Compound & Symmetry & Theory & Result \\
\hline
Sr3Au8Al3 & C2/m & r2SCAN & plasma frequency ωp 3.89 eV; RMS Fermi velocity 5.66 ×10⁵ m/s; product of resistivity and mean free path 20.3 ×10⁻¹⁶ Ω m²; smallest principal plasma frequency 3.18 eV; ħω_p (max) 4.72 eV; ρ0λ along the best axis 14.2 ×10⁻¹⁶ Ω m² \\
Y2Al & Pnma & r2SCAN & volume 27 Å³ per atom \\
BaAcTcN4 & No. 11 & r2SCAN & volume 19 Å³ per atom \\
LiTl2CeBr6 & No. 14 & r²SCAN+U & μ_0M_s 0.035 T \\